DFT results

Q: What does GGA-PBEsol give for GaInLi₂Se₄ in I4̄, tetragonal?
A: The hole mass (harmonic mean over directions) is 0.464 m_e, the shear modulus (Hill average) is 15.02 GPa, the Young's modulus (Hill average) is 39.51 GPa, the elastic constant C11 is 47.33 GPa and the elastic constant C12 is 25.75 GPa.